According to GGA-PBEsol, Cd3Be5Se4Te4 (No. 160) has a formation enthalpy of -0.39 eV atom⁻¹.